Calculated properties

When an O atom (neighbours Ga at 1.89 Å (which has 4 O), Ga at 1.90 Å (4 O), In at 2.15 Å (5 O)) in amorphous InGaZnO4 with a low mass density of 4.75 g cm⁻³ (defect-free, melt-quenched sample 2, broadened by 1 eV, energy scale aligned to the experimental peak of ZnO) is calculated with r²SCAN with a full core hole (remark: such values missed their lab check; a learned potential made the glass), the O K-edge absorption onset at a cross section of 0.25 Mb is 532.03 eV, the center of mass of the O K-edge XAS spectrum between 528 and 548 eV is 538.43 eV, the O K-edge NEXAFS peak position (1st of 3) is 533.4 eV, the absorption peak position E_peak at the O K edge (peak 2 of 3) is 536.1 eV and the hν at O K-edge XAS peak 3 of 3 is 538.5 eV.